Simulation summary

According to DFT-r2SCAN, SrZrPt in P4/nmm, No. 129 has a mean Bader charge (Sr) of 1.28 e, a mean Bader charge (Zr) of 1.41 e and a mean Bader charge (Pt) of -2.69 e. At the DFT-r2SCAN level, Y7Ir2S2 in Imm2 shows a mean Bader charge (Y) of 1.37 e, a mean Bader charge (Ir) of -3.14 e and a mean Bader charge (S) of -1.66 e. According to r²SCAN+rVV10, K2BaSrCl6 in P21/c, No. 14 has a mean Bader charge (K) of 0.87 e, a mean Bader charge (Ba) of 1.61 e, a mean Bader charge (Sr) of 1.62 e and a mean Bader charge (Cl) of -0.83 e. According to DFT-r2SCAN, In2SnO5 in Cmcm has a mean Bader charge (In) of 1.99 e, a mean Bader charge (Sn) of 2.57 e and a mean Bader charge (O) of -1.31 e. At the r²SCAN+rVV10 level, AgClO4·H2O in Pbca, No. 61 shows a mean Bader charge (Ag) of 0.79 e, a mean Bader charge (H) of 0.64 e, a mean Bader charge (Cl) of 3.27 e and a mean Bader charge (O) of -1.07 e. At the DFT-r2SCAN level, La2NiGa7 in P4mm, No. 99 shows a mean Bader charge (La) of 1.46 e, a mean Bader charge (Ni) of -0.70 e and a mean Bader charge (Ga) of -0.32 e. According to r²SCAN+U+rVV10, Tl3Mn2Cl7 in I4/mmm has a mean Bader charge (Tl) of 0.79 e, a mean Bader charge (Mn) of 1.46 e and a mean Bader charge (Cl) of -0.75 e. According to DFT-r2SCAN, WMo3 in R-3m, No. 166 has a mean Bader charge (W) of -0.17 e and a mean Bader charge (Mo) of 0.06 e. According to DFT-r2SCAN, Sr10Mg5W3Mo2O30 in I4/m, No. 87 has a mean Bader charge (Sr) of 1.64 e, a mean Bader charge (Mg) of 1.76 e, a mean Bader charge (W) of 3.13 e, a mean Bader charge (Mo) of 2.87 e and a mean Bader charge (O) of -1.34 e. At the r²SCAN+rVV10 level, Sr2Pd2Sb in C2/c shows a mean Bader charge (Sr) of 1.34 e, a mean Bader charge (Pd) of -0.94 e and a mean Bader charge (Sb) of -0.79 e. At the DFT-r2SCAN level, BaRh6As4 in P-6m2 shows a mean Bader charge (Ba) of 1.19 e, a mean Bader charge (Rh) of -0.16 e and a mean Bader charge (As) of -0.06 e. According to DFT-r2SCAN, IrAl3 in P63/mmc, No. 194 has a mean Bader charge (Ir) of -5.81 e and a mean Bader charge (Al) of 1.94 e. At the r²SCAN+rVV10 level, Rb2HgZn2Br6 in P-1, No. 2 shows a mean Bader charge (Rb) of 0.86 e, a mean Bader charge (Hg) of -0.02 e, a mean Bader charge (Zn) of 1.02 e and a mean Bader charge (Br) of -0.62 e. At the DFT-r2SCAN level, MgRh3Sn2 in Cmmm, No. 65 shows a mean Bader charge (Mg) of 1.62 e, a mean Bader charge (Rh) of -0.93 e and a mean Bader charge (Sn) of 0.58 e. At the DFT-r2SCAN level, CaLa5Mg6 in Cmmm, No. 65 shows a mean Bader charge (Ca) of 1.21 e, a mean Bader charge (La) of 0.63 e and a mean Bader charge (Mg) of -0.73 e. According to r²SCAN+rVV10, Tl2ScPuSe4 in P2/m, No. 10 has a mean Bader charge (Tl) of 0.56 e, a mean Bader charge (Sc) of 1.80 e, a mean Bader charge (Pu) of 1.69 e and a mean Bader charge (Se) of -1.16 e. According to DFT-r2SCAN, Sc3HfIn in P21/m has a mean Bader charge (Sc) of 1.06 e, a mean Bader charge (Hf) of -1.06 e and a mean Bader charge (In) of -2.13 e. At the DFT-r2SCAN level, SrAl5 in P6/mmm, No. 191 shows a mean Bader charge (Sr) of 1.29 e and a mean Bader charge (Al) of -0.26 e. At the DFT-r2SCAN level, L12 NbCo3 in Pm-3m shows a mean Bader charge (Nb) of 1.20 e and a mean Bader charge (Co) of -0.40 e. At the DFT-r2SCAN level, Mg2AuBi in P4/mmm, No. 123 shows a mean Bader charge (Mg) of 1.56 e, a mean Bader charge (Au) of -2.13 e and a mean Bader charge (Bi) of -0.99 e. At the DFT-r2SCAN level, LaSeS in P21/c shows a mean Bader charge (La) of 1.90 e, a mean Bader charge (Se) of -0.60 e and a mean Bader charge (S) of -1.29 e. At the DFT-r2SCAN level, Hf2AgAu in Pmma, No. 51 shows a mean Bader charge (Hf) of 0.91 e, a mean Bader charge (Ag) of -0.64 e and a mean Bader charge (Au) of -1.18 e. According to DFT-r2SCAN, Pt2AuZn2 in P4/mbm, No. 127 has a mean Bader charge (Pt) of -0.63 e, a mean Bader charge (Au) of -0.10 e and a mean Bader charge (Zn) of 0.68 e. According to DFT-r2SCAN, Na2CaMg(PO4)2 in P21/c has a mean Bader charge (Na) of 0.89 e, a mean Bader charge (Ca) of 1.66 e, a mean Bader charge (Mg) of 1.78 e, a mean Bader charge (P) of 3.87 e and a mean Bader charge (O) of -1.62 e. According to r²SCAN+rVV10, Tl4Y3InS8 in R-3m has a mean Bader charge (Tl) of 0.61 e, a mean Bader charge (Y) of 2.02 e, a mean Bader charge (In) of 1.44 e and a mean Bader charge (S) of -1.24 e. According to DFT-r2SCAN, Ti7In3 in C2/m, No. 12 has a mean Bader charge (Ti) of 0.57 e and a mean Bader charge (In) of -1.33 e. At the DFT-r2SCAN level, V2Ni9Pt in P4/mmm shows a mean Bader charge (V) of 1.16 e, a mean Bader charge (Ni) of -0.18 e and a mean Bader charge (Pt) of -0.68 e. According to DFT-r2SCAN, Ni3Sb2Te2 in C2/m, No. 12 has a mean Bader charge (Ni) of -0.08 e, a mean Bader charge (Sb) of 0.19 e and a mean Bader charge (Te) of -0.07 e. At the DFT-r2SCAN level, Ag4AuZn in Amm2, No. 38 shows a mean Bader charge (Ag) of 0.01 e, a mean Bader charge (Au) of -0.30 e and a mean Bader charge (Zn) of 0.28 e. According to r²SCAN+rVV10, PdSeBr3 in C2/c, No. 15 has a mean Bader charge (Pd) of 0.43 e, a mean Bader charge (Se) of 0.38 e and a mean Bader charge (Br) of -0.27 e. At the r²SCAN+rVV10 level, cubic antiperovskite K3OI shows a mean Bader charge (K) of 0.78 e, a mean Bader charge (O) of -1.53 e and a mean Bader charge (I) of -0.82 e. According to r²SCAN+U, NaLi2NpBr8 in P-1, No. 2 has a mean Bader charge (Na) of 0.88 e, a mean Bader charge (Li) of 0.90 e, a mean Bader charge (Np) of 2.17 e and a mean Bader charge (Br) of -0.61 e.